Task: estimate the DFT-PBEsol result for TaSF<sub>2</sub> [P4/mmm, #123].
Answer: density of states within about 0.2 eV of the Fermi energy 0.443 states/eV per atom, mean Fermi speed 5.204 10⁵ m/s, polycrystalline shear modulus in the Voigt-Reuss-Hill approximation 48.00 GPa, VRH Young's modulus 126.8 GPa, C11 283.9 GPa and C12 17.63 GPa